First-principles data

Crystal  Space group  System  Functional  Remark  Result
monoclinic HfO₂  P2₁/c  vacancy–yttrium complex (Va_O–Y_Hf), lowest-energy configuration for each charge state  r2SCAN  not checked against measurements  defect relaxation volume for q = 0 4.7 Å³
hydroxylated α-Al2O3(0001), with 15.3 bridging OH per nm², then modified (OH replaced by Cl: 15.3 per nm²)  -  recoil ejection of Al2Cl5 from the surface, kick along the outward normal to the group Al2Cl5 as a whole, which has 2 Al-Cl bonds to the surface and whose Al lies 1.71 Å below the highest atom, 1.37 nm² cell at 0 K, one trajectory after a recoil of 3.395 eV, the departing fragment being the kicked atoms with any ligands that hung on them, less any that have broken away  r2SCAN molecular dynamics  -  magnetic moment within the departing fragment's atomic spheres at 266.04 fs 0.00 μB; magnetic moment within the departing fragment's atomic spheres at 317.03 fs 0.00 μB; magnetic moment within the departing fragment's atomic spheres at 368.03 fs 0.00 μB; magnetic moment within the departing fragment's atomic spheres at 425.03 fs 0.00 μB; magnetic moment within the departing fragment's atomic spheres at 497.03 fs 0.00 μB; magnetic moment within the departing fragment's atomic spheres at 617.02 fs 0.00 μB
gallium zinc oxide (amorphous, 1 Ga per 1 Zn)  -  O atom (bonded to 2 Ga and 1 Zn at 1.83 to 1.98 Å), pristine structure from quench run 4  r2SCAN  such values missed their lab check; a learned potential made the glass  NQCC C_Q for ¹⁷O 4.34 MHz; asymmetry parameter η of the electric field gradient tensor 0.37
non-crystalline Si₂N₂O with functional groups at areal densities of 1.7 nm⁻² (NH₂), 3.4 nm⁻² (OH) and 3.4 nm⁻² (NH)  -  etch step (*NH)(*O)SiF2 + HCl(g) → (*O)SiClF2···*NH2 (HCl adding across the Si-N back bond; once the site has reacted with 1 HF), on the Si atom with Si–F (1.58, 1.60 Å), Si–O (1.62 Å) and Si–N (1.68 Å) bonds in the starting structure, 1.18 nm² per cell  r2SCAN+rVV10  not checked against measurements; a proton is already shared or passed in the adsorbed state; one patch of a glass that a learned potential made; one site of one small amorphous model; the surface is metastable, as it has a lower form  pre-reaction adsorption energy (negative = favorable) -0.95 eV
the reaction CH3CH2I* → CH2CH2I* + H* on Ru(0001) precovered with 1.3 cod per nm²  -  1.59 nm² cell, cod: 1,5-cyclooctadiene  harmonic transition-state theory on optB88-vdW//rev-vdW-DF2  the same calculation in rev-vdW-DF2 missed its lab check on clean surfaces' barriers; the saddle is mainly another motion than the bond's breaking; may be too fast, as any rise to the separated fragments isn't counted; a reactant or product has no intact minimum; further bonds break past the saddle  log10 k_f(200 °C) in s⁻¹ 12.5; log10 k_f(300 °C) in s⁻¹ 12.6; log10 k_f(400 °C) in s⁻¹ 12.7
Mo  Im3̄m  substitutional-interstitial Mg-N pair (Mg on the Mo site), 1.91 Å pair in a 108-site cell, 4 host atoms common to both first shells, N–Mo coordination number 5  r2SCAN  -  closest N-Mo contact 1.93 Å
amorphous InGaZnO₄ surface with 6.9 OH groups per nm²  -  band of the bend of OH bonded to two Zn (mixed with the bend of OH bonded to Ga; the higher in wavenumber of 2 such; one mode per cell) at the reacting site before the step O-H* + O-SiH2(NEt2)* → (O)2SiH2* + HNEt2 (earlier: SiH2(NEt2)2 binds at O-H and loses NEt2 as HNEt2), slab model with a cell area of 1.2 nm²  r2SCAN+rVV10  such values missed their lab check in r2SCAN+rVV10; one small patch, and a learned potential made the glass  harmonic vibrational wavenumber ν̃ 884 cm-1; harmonic frequency with H replaced by D 658 cm-1
tetragonal SrTiO₃  -  palladium-for-titanium substitution, net magnetization 1 μB (q = -1), 2 μB (q = -2)  r2SCAN  depends on the cell's size; may include a distortion of the host itself; such energies were too low in their lab check  vertical photoionisation energy for electron release from charge state -2 1.49 eV; vertical emission energy for radiative hole capture at charge state -2 0.81 eV
hydroxylated monoclinic ZrO2(-111), with 4.5 bridging OH per nm²  -  surface Zr atom (bonded to 6 O, and to O of the adsorbate; 1.3 Å below the adsorbate-free surface's top heavy atom) beside reacted SOCl2 (split into OS (on O and Zr), HCl (with H from the slab, on Zr) and Cl (on Zr)), coverage 0.75 per nm²  r2SCAN+rVV10  other products may be lower  Zr-O bond length (min) 2.02 Å; longest Zr–O bond length 2.57 Å; surface–adsorbate Zr–O bond length 2.25 Å
diffusion of C along the fcc Ir Σ5 (210)[001] symmetric tilt GB  -  -  r2SCAN  this method missed its lab check  E(substitutional C) − E(most stable C state there) 0.40 eV; energy of interstitial C above the most favourable C configuration there 0.00 eV
α-quartz SiO₂(101̄0) surface with 7.6 vicinal silanols/nm²  -  band of the rock of CH3 bonded to Si (mixed with the antisymmetric Si-C stretch of CH3 bonded to Si; the 2nd highest in wavenumber of 3 such; 2 modes per cell) at the reacting site after the step O-H* + SiMe3(NMe2) → O-SiMe3* + HNMe2, slab model with a cell area of 1.3 nm²  r2SCAN+rVV10  such values missed their lab check in r2SCAN+rVV10; the product may have lower forms  intensity-weighted band centre (harmonic) 769 cm-1; harmonic frequency with H replaced by D 629 cm-1
Si  -  nickel–tin complex (Niᵢ–Sn_Si), charge +1, spin 1/2, about Cs symmetry, nucleus: Si with 1 Ni at 2.26 Å and 4 Si at 2.34 to 2.47 Å, 2.26 Å from the atom with the most spin  HSE06  sensitive to the k-mesh; the isotropic part lacks core polarization  smallest-magnitude principal value of the ²⁹Si hyperfine tensor 0.94 MHz; middle principal silicon-29 HFC value by magnitude 1.33 MHz; ²⁹Si HF tensor principal value A_ii (largest in magnitude) -34.3 MHz
gaseous Mo(OH)3Cl  -  -  ωB97X-D3(BJ)  -  μ_tot 0.33 D
HfO₂:(Y,V) in the polar Pca2₁ phase, on 6.25% and 6.25% of cation sites respectively  -  stress-free, one SQS (Hf₂₈Y₂V₂O₆₄), homogeneous switching, polar layers become spacers and spacers become polar  LDA  not checked against measurements; another path to the same state is lower  polarisation switching barrier 93.5 meV per formula unit
gallium zinc oxide (amorphous, 5 Ga per 1 Zn)  -  Ga atom (with a share of the trapped electrons; neighbours O at 1.86 and 1.98 Å; H at 1.63 Å; nearest metal Ga at 2.56 Å; 1.62 Å from the defect) at an O vacancy with one H 2.9 Å away (charge -1; as H on metal; the missing O was bonded to 3 Ga; the metals nearest to the vacant site are Ga at 1.5 Å, Ga at 1.6 Å, Ga at 2.1 Å, Ga at 3.1 Å and Ga at 3.5 Å)  r2SCAN  such values missed their lab check; a learned potential made the glass; metals trap two of the electrons  ⁷¹Ga NMR quadrupolar coupling parameter C_Q 21.3 MHz; asymmetry parameter η of the electric field gradient tensor 0.41
indium gallium oxide (amorphous, 3 In per 1 Ga)  -  Ga atom (neighbours O at 1.85, 1.85 and 1.91 Å; nearest metal In at 3.16 Å; 1.86 Å from the defect) with the most spin in its sphere at an O vacancy with one H 2.6 Å away (charge 0; as H on metal; the missing O was bonded to 2 In and 1 Ga; the metals nearest to the vacant site are Ga at 1.9 Å, In at 2.3 Å, In at 2.3 Å, Ga at 3.0 Å and In at 3.4 Å)  LAK on r2SCAN geometries  a learned potential made the glass; this form is never the stable one in HSE06  s-orbital spin population in the atom's PAW sphere 0.118 electrons; n_p↑ − n_p↓ within the atomic PAW sphere 0.112 electrons; local d spin magnetization in the PAW sphere -0.001 electrons
amorphous indium gallium zinc oxide with an atomic ratio of In:Ga:Zn = 2:3:1  -  O atom (bonded to 3 Ga; 2.81 Å from the defect) at an O vacancy holding two H (charge +2; as one H on metal and a hydroxyl; the missing O was bonded to 1 In and 2 Ga; nearest metals Ga at 1.9 Å, In at 1.9 Å, Ga at 3.1 Å, Ga at 3.2 Å and Ga at 3.6 Å)  r2SCAN  such values missed their lab check; a learned potential made the glass; includes a lasting rearrangement of the glass  NQCC C_Q for ¹⁷O -2.07 MHz; asymmetry parameter η of the electric field gradient tensor 0.81
Ru/Cu(100) (single Ru adatom, 0.25 ML O)  -  -  RPBE  not checked against measurements; a lower site was missed; the adatom is metastable, as it's lower once it enters or rearranges the surface; it may sink or react before it hops; functionals disagree on its spin; the added element's arrangement is assumed  lowest hopping diffusion barrier 1.435 eV
β-Ga₂O₃  -  vacancy–lithium complex (Va_O–Li_Ga), with the Ga site 4-coordinated by O (⟨d⟩ = 1.84 Å) and the O site 3-coordinated by Ga (⟨d⟩ = 1.91 Å), net spin moment 1 μ_B at q = +1, 0 μ_B at q = 0  HISS  such barriers missed their lab check, and real ones can be far lower  E_b,n (classical, CC diagram, q = +1 before capture) 0.82 eV; Marcus electron-capture barrier, q = +1 0.96 eV
an O vacancy near the interface of amorphous HfO2 on amorphous SiO2 (model 2)  -  1.0 Å into the amorphous HfO2 from interface 1, total charge 0, reaction: the O vacancy + H2 → 2 H on its cations  r2SCAN+rVV10  one path at one site in one model; the H2 is bound to the site; the start is hardly a minimum; not checked against measurements  relative energy of the initial state (zero: separated neutral site and H₂ gas molecule) 0.40 eV
β-Si₃N₄(0001) with respective NH₂ and NH surface densities of 6.0 and 6.0 nm⁻²  -  reaction N-Zr(NEtMe)3* + NH3 + NH3 → N-Zr(NH2)(NEtMe)2* + HNEtMe + NH3 (co-reactant's ligand exchange; following N-H* + Zr(NEtMe)4 → N-Zr(NEtMe)3* + HNEtMe; the grafted Zr is bonded to one NH and one NH2 of the surface), computational cell spanning 1.50 nm^2  HSE06-D3(BJ)//r2SCAN+rVV10 with a ωB97M-V cluster correction  r2SCAN+rVV10 missed its lab check on barriers; a higher saddle may lie on the way  transition-state energy above the adsorbed reactants 1.54 eV; E_TS relative to the separated reactants 0.56 eV; reverse barrier from the adsorbed products 0.91 eV
bond scission of adsorbed Pt(CH₂CHCH₂)₂ that gives Pt(CH₂CHCH₂)(CH₂CHCH)* and H* on platinum (111)  -  -  r2SCAN+rVV10//rev-vdW-DF2  the same calculation in rev-vdW-DF2 missed its lab check  E_TS − E_IS, with the adsorbed reactant as initial state 0.79 eV; transition-state energy referenced to the vapor-phase reactant -3.05 eV
breakdown of CHCHCHC already adsorbed on rhodium (100) into CHCHCH* and adsorbed C  -  -  optB88-vdW//rev-vdW-DF2  not checked against measurements  ΔE of reaction with adsorbates at infinite separation -0.57 eV
TiAl  P4/mmm  CuAu-type (L1₀), relaxed shear in the (111)[11̄0] slip system  PBEsol  -  true shear stress at a shear strain of 21% 7.60 GPa; true shear stress at a shear strain of 22.8% 7.45 GPa; true shear stress at a shear strain of 24.5% 6.96 GPa
amorphous-phase MgSiO₃  -  reaction Si-O + HCl → Si-Cl + H-O of one molecule with one Si-O bond, a single Si–O bond of 1.57 Å picked for a low-lying TS, where the attacked Si has 4 O neighbours and the leaving O has 1 Si and 1 Mg, inclined at 117° to the bond, in the reacted structure  r2SCAN+rVV10  a learned potential made the glass; other bonds change too; the molecule splits at another bond first; the attacked bond doesn't fully break  Si···O separation of the attacked centre and the leaving atom 1.72 Å; Si···Cl separation of the attacked centre and the guest molecule's Cl 2.19 Å; Cl(molecule)–H(transferred) distance 2.35 Å; O(leaving)–H(transferred) distance 0.98 Å
amorphous-phase GeSe₂  -  one CH4 molecule, at rest in the deepest energy well of a single cell, centered 3.27 Å from the closest atom of the undisturbed matrix, with a closest contact of 2.88 Å between H and Se  r2SCAN+rVV10  a learned potential made the glass  7th highest harmonic vibrational wavenumber of the guest in the rigid glass 1310 cm-1; 8th highest harmonic vibrational wavenumber of the guest in the rigid glass 1300 cm-1; 9th highest harmonic vibrational wavenumber of the guest in the rigid glass 1300 cm-1; 10th highest harmonic vibrational wavenumber of the guest in the rigid glass 250 cm-1; 11th highest harmonic vibrational wavenumber of the guest in the rigid glass 210 cm-1; 12th highest harmonic vibrational wavenumber of the guest in the rigid glass 170 cm-1
4H-SiC  -  titanium–magnesium complex (Ti_Si–Mg_Si), 4H polytype, charge -1, spin 1/2, on the quasi-cubic site of Si and the quasi-cubic site of Si, about C1 symmetry, nucleus: Si with 4 C at 1.85 to 1.89 Å, 1.85 Å from the atom with the most spin, mean of 2 alike  HSE06  the isotropic part lacks core polarization  isotropic ²⁹Si hyperfine parameter A_iso 28.4 MHz; ²⁹Si anisotropic hyperfine parameter b (with A∥ = a + 2b) 0.52 MHz
free-standing (1̄11) slab of monoclinic (P21/c) ZrO₂ with 6 cation layers  -  Sc-doped in the first subsurface cation layer, 2 Sc on Zr sites and 1 oxygen vacancy per 44 Å², unpassivated  one-shot HSE06 on r2SCAN+rVV10 orbitals and geometries  not checked against measurements; includes a move of the O vacancy to the surface  E_sol(Sc), bixbyite Sc₂O₃ consumed, monoclinic ZrO₂ released 0.432 eV per Sc
interstitial Pt atom in amorphous hydrogenated silicon nitride, a-SiN:H, containing 20 at.% H  -  charge state q = 0, arithmetic mean over cells  HSE06 on r2SCAN geometries  not checked against measurements; the glass is a bond-switching model  ΔE‡ for 10 Å migration from the lowest-energy site 3.32 eV
Ni₃Si  Pm3̄m  Fe dissolved, rich limits from the elemental reference phases or the onset of spontaneous vacancy formation, neglecting secondary compound phases  RPBE on r2SCAN geometries  not checked against measurements  equilibrium E_a for interstitial diffusion from the ground-state site, Ni-rich 3.95 eV; equilibrium E_a for interstitial diffusion from the ground-state site, Si-rich 4.03 eV
perovskite-phase KNbO₃  -  (111) film strained biaxially by +2%, Cm symmetry, a_pc ≤ b_pc ≤ c_pc  LDA  not checked against measurements; the cell is polar, so this may be a frozen ferroelectric's response  P_ionic from formal oxidation states 24.7 μC/cm²
alpha-quartz GeO₂  -  hydrogen–aluminum complex (Hᵢ–Al_Ge), charge +1, spin 1/2, about C1 symmetry, nucleus: O with 1 Al at 1.82 Å and 1 Ge at 1.83 Å, with the most spin  HSE06  HSE06, which gave the structure, may spread the hole too far  ¹⁷O HFC principal value A_ii (lowest in magnitude) 69.7 MHz; ¹⁷O A-tensor eigenvalue of intermediate magnitude 71.5 MHz; principal component of A(¹⁷O) with the largest absolute value -289 MHz; core spin-polarisation contribution to A_iso(¹⁷O) 101 MHz